With MACE-MPA-0 (machine-learned potential), we obtain for Hf4TiBN4 (I4/m) an E_form of -1.62 eV per atom.
Calculations on Sc2SbAs (R-3m) with OFR2 yield a D(E) averaged from about 0.2 eV below to about 0.2 eV above E_F of 0.166 states/eV per atom and a mean carrier speed at the Fermi energy of 6.529 10⁵ m/s.
Calculations on MoSiZr (Pnma, no. 62) with vdW-DF-cx yield a D(E) averaged from about 0.4 eV below to about 0.4 eV above E_F of 0.483 states/eV per atom.
With hybrid DFT (HSE06), we obtain for CoFe2Ni2Pt (P4mm, no. 99) a D(E) averaged from about 0.2 eV below to about 0.2 eV above E_F of 0.338 states/eV per atom, a degree of spin polarisation around E_F of -32.80 % and a largest local magnetic moment (spin contribution) of 3.281 Bohr magnetons.
With DFT (r2SCAN), we obtain for GaRu2Ti (Fm-3m, no. 225) (with the lattice vectors of TiCo2Ga) a K_0 of 412 GPa.
With MACE-MPA-0 (machine-learned potential), we obtain for GaIr2W (P4/mmm, no. 123) an E_form of -0.37 eV per atom.
With PBEsol+DMFT, we obtain for AlFeSi2 (Cmcm, no. 63) a largest screened d-shell local moment in the paramagnetic phase of 0.104 Bohr magnetons, a largest instantaneous d-electron local moment of 1.570 Bohr magnetons and a mass enhancement m*/m of 1.159.
With MS-B86bl, we obtain for Ag2Cu4Ni3Sn3 (P3m1) (remark: doubtful: it includes the strain energy of another functional's geometry) an E_form of -0.02 eV per atom.